{"compound": "HF/4H-SiC(11-20) at 14.9 HF nm⁻², from the clean surface", "system": "cell area 1.07 nm²", "method": "r2SCAN+rVV10", "remark": "a rebuilt layer, which a real surface needn't reach; from a provisional projection", "baseline mean ICOHP per surviving Si–C back bond, prior to modification, surface Si that goes on to bond 1 added F [eV]": -8.01, "mean ICOHP of the intact Si–C back bonds after modification, for surface Si bonded to 1 added F [eV]": -7.45}